Calculated properties

- Nb4Ru in No. 166: r²SCAN crystal density 9.264 g/cc, mean NN distance 2.759 Å, cell parameter a 4.588 Å, length of lattice vector c 13.94 Å, mean Nb–neighbor distance (4 nearest neighbors) 2.782 Å
- Ga2SeTe3Zn in No. 1: GGA-PBEsol crystal density 5.625 g/cc, mean NN distance 2.528 Å, cell parameter a 5.836 Å, b 5.849 Å, length of lattice vector c 7.057 Å, mean Ga–neighbor distance (4 nearest neighbors) 2.584 Å
- NiPd3Ti4 in No. 8: GGA-PBEsol crystal density 8.102 g/cc, mean NN distance 2.608 Å, cell parameter a 5.457 Å, b 8.919 Å, length of lattice vector c 5.371 Å, cell angle beta (conventional cell) 116.8 °
- Ga2Te4S in C2/m: r2SCAN+D3(BJ) crystal density 5.453 g/cc, mean NN distance 2.614 Å, cell parameter a 13.27 Å, b 4.017 Å, length of lattice vector c 9.578 Å, cell angle beta (conventional cell) 125.5 °